Calculated properties

compound  space group  system  theory  remark  result
intermetallic Ti₃Ga  Pm3̄n, No. 223  -  TASK  -  density of electronic states g(E) within roughly 0.4 eV on either side of the Fermi level 1.159 states/eV per atom
CaPd2NiGa4  R-3m  Co substituting for Pd, 1 in 8  r²SCAN  -  lattice constant a 4.162 Å; lattice constant c 26.90 Å; ⟨d⟩ from the doped site to its 7 NNs 2.435 Å; per-atom volume change ΔV/V0 -1.143 %
F₃N₂OSr₆  C2/m, No. 12  -  HSE  -  density of electronic states g(E) within roughly 0.4 eV on either side of the Fermi level 0.230 states/eV per atom
WMo2Cr  P4/mmm  -  GGA-PBEsol  -  density of electronic states g(E) within roughly 0.4 eV on either side of the Fermi level 0.732 states/eV per atom
BeGeSb₂ (1 1 0) surface  I4̄2d, No. 122  t_film = 8.2 Å  r²SCAN  -  ionization energy 4.8 eV
barium vanadium tin fluoride (BaVSn₂F₈)  P1̄, No. 2  (0 1 0) slab, t_film = 11.0 Å  PBEsol+DMFT  -  computed bandgap 3.3 eV
intermetallic Mg₆YSc₃Co₄  Cm, No. 8  -  PBEsol+DMFT  -  largest persistent d-electron local moment in the paramagnet 0.256 μB; maximum equal-time d-shell moment 1.421 μB; quasi-particle mass in units of the bare band mass 1.331
cubic N₄Zr₃  -  Br_N, 1 out of 16  LDA  doubtful: it includes the strain energy of another functional's geometry  energy of substitution 6.3 eV
Fr2MgF4  I4/mmm  (100) surface, 8.4 Å film  GGA-PBEsol  -  electron affinity 1.2 eV
intermetallic Ag₅Al₇  Pm, No. 6  -  vdW-DF3-opt2  -  density of electronic states g(E) within roughly 0.4 eV on either side of the Fermi level 0.325 states/eV per atom
tantalum aluminum boride (TaAlB)  Cmcm, No. 63  (1 0 0) slab, t_film = 6.6 Å  r²SCAN  -  average nearest-neighbor distance 2.194 Å; slab thickness d between the centres of the outermost atoms 5.115 Å; shortest interatomic distance d_min 1.696 Å
C₃N₃Nb₄Ta₂  P3̄m1, No. 164  Cᵢ⁰, supercell of 48 atoms  r²SCAN+SOC  -  density of electronic states g(E) within roughly 0.4 eV on either side of the Fermi level 0.296 states/eV per atom
potassium tin hydride (KSnH)  Ama2, No. 40  -  r²SCAN  -  volume per atom 28 A^3/atom
Li4MgZnCd2As4  I-42m  -  GGA-PBEsol  -  heat of formation -0.5 eV/atom
Hf3Zr2N5  I4/mmm  O substituting for N (next to 1 Hf and 5 Zr), 1 in 25  r²SCAN  -  energy of substitution -1.3 eV
S₂SeSnTe₃Ti₂  P1, No. 1  -  HSE06+D3(BJ)  doubtful: it includes the strain energy of another functional's geometry  heat of formation -0.8 eV/atom
holmium cobalt silicide (HoCo₂Si₂)  I4/mmm, No. 139  -  GGA-PBEsol  doubtful  density of electronic states g(E) within roughly 0.2 eV on either side of the Fermi level 1.244 states/eV per atom; spin polarization ratio near the Fermi energy -57.04 %
barium indium telluride (BaIn₂Te₄)  I422, No. 97  (1 0 0) slab, t_film = 16.9 Å  GGA-PBEsol  -  electron affinity 4.3 eV
tantalum molybdenum carbide (TaMoC₂)  P3, No. 143  Nb_Ta (site 1 of 3), 1 out of 9  MS-B86bl  -  density of electronic states g(E) within roughly 0.4 eV on either side of the Fermi level 0.304 states/eV per atom
magnesium nickel silicide (Mg₂NiSi)  P6₃/mmc, No. 194  (112̄0) slab, t_film = 6.1 Å  HSE  doubtful  density of electronic states g(E) within roughly 0.2 eV on either side of the Fermi level 0.340 states/eV per atom
GePb₄Te₅  C2/m, No. 12  V_Te⁰ (site 2 of 3), supercell of 30 atoms  r²SCAN  -  computed maximum gap around the Fermi energy 0.357 eV; computed gap between the highest occupied and lowest unoccupied levels 0.357 eV
SSe₉Sn₃Ti₂  P1, No. 1  Bi_Se (site 6 of 9), 1 out of 18  HSE12s  -  density of electronic states g(E) within roughly 0.4 eV on either side of the Fermi level 0.114 states/eV per atom
MgZnHfO4  Imma  neutral Zn-on-Hf antisite, 28-atom cell  GGA-PBEsol  -  net spin magnetisation per cell 2 μB; largest on-site spin moment 0.250 μB
lanthanum gold sulfide (LaAuS₂)  C2/m, No. 12  -  GGA-PBEsol  -  hole effective mass (harmonic mean over directions) 0.866 mₑ; VRH shear modulus G 10.18 GPa; VRH-averaged elastic modulus E 28.12 GPa; isotropic Poisson ratio (VRH) 0.382; vL (polycrystal) 2.949 km s⁻¹
scheelite O₄ScV (1 0 1) surface  -  t_film = 13.2 Å  HSE  -  surface energy γ 0.7 J/m2
intermetallic PtZnIn (1 1 0) surface  F4̄3m, No. 216  t_film = 10.9 Å  GGA-PBEsol  -  surface energy γ 1.0 J/m2
indium bismuth telluride (In₃BiTe₄)  I4/mmm, No. 139  Bi_Te⁰ (next to 1 Bi and 5 In), supercell of 32 atoms  HSE  -  density of electronic states g(E) within roughly 0.4 eV on either side of the Fermi level 0.403 states/eV per atom
iron silicide (FeSi₂)  P4/mmm, No. 123  (0 0 1) slab, t_film = 20.4 Å  PET-MAD-S 1.6 (machine-learned potential)  -  surface energy γ 1.9 J/m2
samarium gold silicide (SmAu₂Si₂)  I4/mmm, No. 139  (1 0 0) slab, t_film = 6.4 Å  GGA-PBEsol  -  average nearest-neighbor distance 2.582 Å; slab thickness d between the centres of the outermost atoms 4.567 Å; shortest interatomic distance d_min 2.373 Å
intermetallic Sc₂Zr₃Ni₂ (0 0 1) surface  C2/m, No. 12  t_film = 15.0 Å  HSE  -  computed bandgap 0.0 eV
beta-HNSr (0 1 0) surface  -  t_film = 7.8 Å  GGA-PBEsol  -  slab thickness d between the centres of the outermost atoms 7.252 Å; shortest interatomic distance d_min 1.041 Å
intermetallic SrMgAuAg (112̄0) surface  R3m, No. 160  t_film = 14.0 Å  PET-OMAD-S (machine-learned potential)  -  surface energy γ 0.7 J/m2